With r²SCAN+U, we obtain for BaSrMgWO6 (F-43m) a shear modulus μ of 87 GPa and a Young's modulus E of 216 GPa.
Calculations on Ca1 Pb3 Te4 (R-3m) with r²SCAN+rVV10 yield a shear modulus μ of 26 GPa and a Young's modulus E of 65 GPa.
With DFT-r2SCAN, we obtain for Ca1 Li1 Mg1 N3 Si1 (C2/m) a shear modulus μ of 72 GPa and a Young's modulus E of 178 GPa.
Calculations on Bi1 Rb1 Tl2 (Fm-3m) with r²SCAN+rVV10 yield a shear modulus μ of 6 GPa and a Young's modulus E of 18 GPa.
Calculations on Ir1 Si1 Ta1 (Pnma) with DFT-r2SCAN yield a shear modulus μ of 139 GPa and a Young's modulus E of 358 GPa.
Calculations on Mn1 O7 Sr3 Ti1 (Cmcm) with DFT-r2SCAN yield a shear modulus μ of 95 GPa and a Young's modulus E of 237 GPa.
Calculations on dimagnesium cobalt pentahydride (Mg2CoH5) (P4/nmm) with DFT-r2SCAN yield a shear modulus μ of 60 GPa and a Young's modulus E of 143 GPa.
Calculations on In1 Sc2 (P6_3/mmc) with DFT-r2SCAN yield a shear modulus μ of 43 GPa and a Young's modulus E of 107 GPa.